[ωB97M-V//ωB97X-D3(BJ)] reaction ZrClBr(g) + e⁻ → ZrBr(g) + Cl⁻(g) (remark: not checked against measurements; a ground state's spin is unsure): thermochemical threshold at 0 K = 1.77 eV
[PBE0-D3(BJ)//ωB97X-D3(BJ)] H-atom loss on electron ionization of gaseous H2SO4 (products: HOSO3⁺ + H + 2 e⁻), parent molecule: sulfuric acid (remark: not checked against measurements): thermochemical threshold at 0 K = 16.37 eV
[ωB97M-V//ωB97X-D3(BJ)] gas-phase dissociative attachment (e + CoF(NH2) → NH2⁻ + CoF) (remark: not checked against measurements; a ground state's spin is unsure; spin-contaminated): thermochemical threshold at 0 K = 2.77 eV
[ωB97M-V//ωB97X-D3(BJ)] the gas-phase dissociative ionization e⁻ + As(CF3)3 → As(CF3)2 + CF3⁺ + 2 e⁻ (remark: not checked against measurements): thermochemical threshold at 0 K = 11.58 eV
[ωB97M-V//ωB97X-D3(BJ)] electron-impact ion-pair formation from gas-phase NbF2Cl giving NbF2⁺ and Cl⁻ (remark: not checked against measurements): thermochemical threshold at 0 K = 8.77 eV
[ωB97M-V//ωB97X-D3(BJ)] gas-phase ion-pair formation e⁻ + TeMe2 → TeMe⁻ + CH3⁺ + e⁻ (remark: not checked against measurements): thermochemical threshold at 0 K = 10.31 eV
[ωB97M-V//ωB97X-D3(BJ)] gas-phase dissociative electron attachment e⁻ + iPr-fmd → (CH3)2CHNCNCH(CH3)2 + H⁻, parent molecule: the neutral radical of the N,N'-diisopropylformamidinato ligand (remark: not checked against measurements): thermochemical threshold at 0 K = 0.69 eV
[r2SCAN-D4//ωB97X-D3(BJ)] Cl-atom loss on electron ionization of gaseous HfCl2 (products: HfCl⁺ + Cl + 2 e⁻) (remark: not checked against measurements): thermochemical threshold at 0 K = 12.23 eV
[ωB97M-V//ωB97X-D3(BJ)] capture of a free electron by vapor-phase Ta(NH2)5 with dissociation to Ta(NH2)4⁻ + NH2 (remark: not checked against measurements): thermochemical threshold at 0 K = 3.79 eV
[B2GP-PLYP-D3(BJ)//ωB97X-D3(BJ)] gas-phase ion-pair formation e⁻ + WCl5(SMe) → WCl5⁻ + SMe⁺ + e⁻ (remark: not checked against measurements): thermochemical threshold at 0 K = 7.63 eV
[ωB97M-V//ωB97X-D3(BJ)] ionizing electron–Mo(CO)2(N2) collision producing Mo(CO)(N2) + CO⁺ + 2e in the gas phase (remark: not checked against measurements; a ground state's spin is unsure): thermochemical threshold at 0 K = 16.27 eV
[CCSD(T)//ωB97X-D3(BJ)] Cl atom elimination from Al(SiH3)Cl2 upon gas-phase electron capture to leave the Al(SiH3)Cl⁻ anion (remark: not checked against measurements): thermochemical threshold at 0 K = 3.09 eV
[PBE0-D3(BJ)//ωB97X-D3(BJ)] the gas-phase ion-pair formation e⁻ + AuMe(PH3) → AuMe⁻ + PH3⁺ + e⁻ (remark: not checked against measurements): thermochemical threshold at 0 K = 10.61 eV
[CCSD(T)//ωB97X-D3(BJ)] gas-phase dissociative ionization e⁻ + Se(OEt)2 → Se(OEt)⁺ + OEt + 2 e⁻ (remark: not checked against measurements; a structure keeps a stray imaginary mode): thermochemical threshold at 0 K = 11.08 eV
[CCSD(T)//ωB97X-D3(BJ)] the gas-phase ion-pair formation e⁻ + GaH3(thf) → GaH2(thf)⁺ + H⁻ + e⁻, thf: tetrahydrofuran (remark: not checked against measurements): thermochemical threshold at 0 K = 8.05 eV
[ωB97M-V//ωB97X-D3(BJ)] gas-phase ion-pair formation e⁻ + ZnCl2(NCMe) → ZnCl2⁻ + MeCN⁺ + e⁻, NCMe: acetonitrile (remark: not checked against measurements): thermochemical threshold at 0 K = 11.38 eV